- pre-reaction adduct for gas-phase formation of SiCl(CH3)3 and Si(OCH3)(OSiH3)3 from Si(CH3)3(OCH3) and SiCl(OSiH3)3, singlet; second reactant: a molecular model of a chloride; surface modeled: silica: r2SCAN-D4//ωB97X-D3(BJ) (remark: not checked against measurements) relative enthalpy ΔH at 298 K (isolated reactants taken as zero) -27.4 kJ mol⁻¹
- product-side complex along the gas-phase abstraction path from TiCl4 + GeH3 to TiCl3 + GeH3Cl, multiplicity = 2: PW6B95-D3(BJ)//ωB97X-D3(BJ) (remark: not checked against measurements) relative enthalpy ΔH at 298 K (isolated reactants taken as zero) -102.5 kJ mol⁻¹